Simulation summary

According to PBEsol on HSE06 geometries, the complex formed by lithium at the aluminum position and zinc at the aluminum position in wurtzite aluminum nitride [No. 186] (spin-3/2 center with charge 0, near-Cs symmetry) has a total spin population on the Al atoms of 0.06 electrons, a total spin population on the Li atoms of 0.09 electrons, a total spin population on the N atoms of 2.79 electrons and a total spin population on the Zn atoms of 0.07 electrons. At the rev-vdW-DF2 level, the surface dissociation step CH₃CHCCHCCHCH* + * → CH₃CCCHCCHCH* + H* on Co/Si-terminated CoSi₂(110) (remark: this method missed its lab check) shows an E_a from the adsorbed reactant of 1.19 eV. At the DFT (PBEsol) level, platinum atoms randomly occupying copper lattice sites in tetragonal copper dialuminide [No. 140] (Cu-site fraction 36%, overall site fraction 11.9/100) shows a minimum interatomic distance r_min for Pt-Pt pairs of 2.57 Å, a minimum Pt–Cu nearest-neighbor distance of 2.38 Å, a minimum Pt–Al nearest-neighbor distance of 2.53 Å, a minimum interatomic distance r_min for Cu-Cu pairs of 2.29 Å, a minimum Cu–Al nearest-neighbor distance of 2.50 Å and a minimum interatomic distance r_min for Al-Al pairs of 2.68 Å. At the r2SCAN-D4//ωB97X-D3(BJ) level, the gas-phase oxygen atom transfer reaction RuH₂(PF₃)₃ + N₂O → RuH₂(O)(PF₃)₃ + N₂ (remark: the same calculation in ωB97M-V missed its lab check on activation energies; a far lower saddle may exist) shows an activation enthalpy at 298 K relative to the separated reactants on the singlet surface of 109.6 kJ mol⁻¹. At the ωB97M-V/SMD//B3LYP-D4 level, the third saddle point in the aqueous-phase reaction of OH⁻ with the Si-Si bond of SiF₃-SiH₂OH (Si cluster model) (3 further explicit waters, etchant at 1 mol/L, associative path; at this point: 3 H transfers) shows an IAO partial charge of the central Si of 2.01 e and a charge of the departing Si atom in the intrinsic atomic orbital basis of 0.23 e. According to r2SCAN meta-GGA, vacancy-assisted palladium migration in hexagonal molybdenum phosphide [No. 187] (occupying the P lattice site, associated with a missing P atom) has a net atomic charge of Pd from Bader analysis, lowest-energy state of -0.65 e, a magnetic moment of Pd in the lowest-energy state of 0 μ_B, a relaxation volume in the lowest-energy state of 0.0 Å³, a minimum Pd-Mo distance in the ground state of 2.55 Å and a minimum Pd-P distance in the ground state of 3.07 Å. At the ωB97M-V/SMD//B3LYP-D4 level, the scission by aqueous OH⁻ of the Zr–N bond in a ZrF₃-NH₂ cluster modeling the oxidized surface of zirconium nitride (3 more waters included explicitly, 1 mol dm⁻³ etchant, proceeds by hydrolysis) (remark: this method missed its lab check; the metal has fewer neighbors than in many solids, so may react far more easily than its film; the metal may hold too few waters; ωB97M-V's barriers on metals are below measured ones) shows a contribution of the gas-phase electronic energy to Δ‡G at T = 25 °C of 19.3 kJ mol⁻¹, a contribution of implicit solvation to the free energy of activation at 25 °C of 24.7 kJ mol⁻¹, a zero-point energy contribution to the Gibbs free energy of activation at 25 °C of 0.2 kJ mol⁻¹, a thermal enthalpy term in the activation free energy at 25 °C of -2.0 kJ mol⁻¹ and an entropic barrier −TΔS‡ at 25 °C of 5.6 kJ mol⁻¹. According to HISS, carbon at the oxygen position in cassiterite (tin dioxide) (total magnetization (μB): 0 for q = +6, 1 for q = +5) (remark: it has rearranged away from the named sites; the same atoms are lower as another defect; one charge is never the lowest (negative U); an unsure charge correction; such values missed their lab check) has a vertical photoionization energy for electron emission from charge state +5 of 2.99 eV and a classical (Franck-Condon) emission energy for radiative hole capture at charge +5 of 1.06 eV. At the HSE06 hybrid DFT level, Ca on Ga's site next to Li on Ga's site in beta-Ga2O3 [C2/m] (charge -2, spin 1/2, on the Ga site with 4 O at a mean 1.84 Å and the Ga site with 6 O at a mean 2.00 Å, about C1 symmetry, nucleus: O with 1 Ga at 1.93 Å, 1 Li at 1.95 Å and 1 Ca at 2.28 Å, with the most spin) shows a p contribution to the site's PAW-sphere spin magnetisation of 0.703 electrons. At the rev-vdW-DF2 level, Al(CH3CH(CH2)CH3)3 adsorbed on Al/Sc-terminated Al3Sc(111) precovered with 5.4 I per nm² (2.03 nm² surface supercell) (remark: this method missed its lab check on clean surfaces; it binds differently on the clean surface) shows an adsorption energy difference from the bare surface (positive if weaker) of 0.79 eV. According to HSE06 hybrid DFT, tungsten at the hafnium position in orthorhombic hafnia [No. 29] (charge +1, spin 1/2, about C1 symmetry, nucleus: O with 1 W at 2.01 Å and 3 Hf at 2.15 to 2.36 Å, 2.01 Å from the atom with the most spin) (remark: the electron may be partly the host's own) has a smallest-magnitude principal value of the ¹⁷O hyperfine tensor of 4.75 MHz, an oxygen-17 hyperfine interaction tensor eigenvalue with the middle absolute value of -6.37 MHz, a ¹⁷O principal hyperfine coupling constant (largest in magnitude) of 7.81 MHz and a core-polarisation term of the isotropic ¹⁷O HFCC of 0.56 MHz. According to LAK on r2SCAN geometries, an O atom (bonded to 2 Ga and 1 Zn; to 3 Ga without the defect; 3.48 Å from the defect) at an O vacancy (charge 0; the missing O was bonded to 3 Ga and 1 Zn; nearest metals Ga at 1.4 Å, Ga at 1.8 Å, Zn at 2.6 Å, Ga at 2.8 Å and Ga at 3.5 Å) in amorphous Ga-Zn oxide (Ga:Zn = 5:1) (remark: such values missed their lab check; a learned potential made the glass; includes a lasting rearrangement of the glass) has a C_Q(¹⁷O) of 4.67 MHz. At the RPBE//r2SCAN+rVV10 level, the reaction HfCp(NMe2)3 → Hf(C5H5)(NMe2)2* + NMe2* (dissociative adsorption) on bare Si(100), with buckled dimers (p(2×2)) (1.18 nm² cell) (remark: r2SCAN+rVV10 missed its lab check on barriers; a barrierless path may exist; a higher saddle may lie on the way; a lower path may exist; the saddle covers only a later part of the step; the saddle covers only part of the step) shows an activation energy for the back reaction of 0.68 eV. At the ωB97X-D3(BJ) level, the activated complex through which SnH₃(CH₃) and BH₃ exchange ligands in the gas phase to form SnH₄ and BH₂CH₃ (singlet reaction channel) shows a bond-forming B···C distance of 2.02 Å and a Mayer bond order (MBO) of the B–C bond being formed of 0.45. According to r2SCAN+rVV10, one H2O molecule in vitreous La₂Si₂O₇ (at one cell's bottleneck, in a ring of 2 La, 3 Si and 5 O atoms, centred 1.6 Å from the nearest atom of the undisturbed glass, closest contact H to O 1.39 Å, at the transition state) (remark: a learned potential made the glass; bonds of the glass change; for the intact gas, which may also react with the glass; a lower path may be missing) has a Bader charge q_mol of the molecule of -0.06 e, a length of the molecule's longest bond of 1.025 Å, a largest shift in position of a host atom of 1.35 Å, a strain energy of the glass network of 1.69 eV and a residual strain energy after gas removal of 0.27 eV. At the DFT (PBEsol) level, the band of the Si-O stretch of OH bonded to Hf and Si (one mode per cell) at the reacting site before the step O-HfCl3* + H → O-HfCl2* + HCl (earlier: HfCl4 binds at O-H and loses Cl as HCl) on alpha-cristobalite SiO₂ (101) surface carrying 4.9 × 10¹⁴ single silanols/cm² (1.6 nm² supercell) shows a d_avg of the bonds involved in the stretching mode of 1.685 Å. According to r2SCAN+rVV10, the band of the rock of NH2 bonded to Si (the higher in wavenumber of 2 such; one mode per cell) at the reacting site before the step N-H* + SiMe3(NMe2) → N-SiMe3* + HNMe2 on a-Si₃N₄ with 4.3 NH₂ sites/nm² and 4.3 NH sites/nm² (1.2 nm² supercell) (remark: not checked against measurements; one small patch, and a learned potential made the glass) has an I_IR per cell (E ⊥ surface) of 4.9 km/mol. At the HSE06 hybrid DFT level, the sodium interstitial in rhombohedral BTO (μ_i = μ_i(pure element) for every species) (remark: a lower state may be missing; not checked against measurements) shows an E_form (E_F at midgap) of 1.95 eV, a ground-state defect charge for E_F − E_V = E_g/2 of 1 e and a formation energy (charge +1, Fermi level at VBM) of -0.12 eV. At the r2SCAN on r2SCAN+rVV10 geometries level, a C atom (bonded to 2 H, N and C; one of 4 alike) of intact adsorbed Zr(NEtMe)4 on clean, distorted cubic TaN(100) surface (surface coverage 0.65 nm⁻²) (remark: the thin slab distorts; the surface is metastable, as it has a lower form; the hole is probably overscreened in this small cell) shows a net Bader charge of the core-ionized carbon atom, core-hole charge included of -0.73 e and a number of electrons gained by the adsorbate on core-hole formation from Bader analysis, which overestimates the charge transfer of 0.56. According to r2SCAN+rVV10, a C atom (bonded to 3 H and N; one of 6 alike) of intact adsorbed SiH(NMe2)3 on adsorbate-free W (110) facet (surface coverage 0.88 nm⁻²) (remark: at best metastable, as a reacted form is lower) has a smallest bond length d(C–H) of 1.09 Å, a maximum C–H bond length of 1.10 Å, a C–N bond length of 1.48 Å and a height along the surface normal, measured from the adsorbate-free slab's topmost heavy atom of 3.1 Å. At the r2SCAN meta-GGA level, amorphous Zr₄₁Si₁₁N₄₈ with one added Mg atom (relaxed from the largest voids, site-averaged) (remark: not checked against measurements; a learned potential made the glass; the glass settled further at some sites) shows a solution energy relative to bulk Mg of 0.21 eV. According to LAK on r2SCAN geometries, an O atom (bonded to 2 In and 1 Ga at 1.89 to 2.13 Å) in amorphous In-Ga-Zn oxide (In:Ga:Zn = 2:1:3) (defect-free, quenched sample 4) (remark: such values missed their lab check; a learned potential made the glass) has a C_Q(¹⁷O) of -1.22 MHz. At the r2SCAN meta-GGA level, molybdenum on a lattice site in cubic carbon [No. 227] (q = +2, Mo displaced from the lattice site after relaxation) shows a Mo displacement from the ideal lattice site of 0.55 Å. According to B2GP-PLYP-D3(BJ)//ωB97X-D3(BJ), gaseous La(NMe2)2(OH) (name: bis(dimethylamido)(hydroxo)lanthanum) (remark: not checked against measurements) has a vertical IP of 7.29 eV, an IP_ad of 6.54 eV, a vertical EA of 0.19 eV, an adiabatic electron affinity of 0.37 eV and a VDE of the anion of 0.47 eV.